Simulation summary

DFT-PBEsol gives In$_2$VPO$_8$ in Amm2 a formation energy of -2.1 eV atom⁻¹.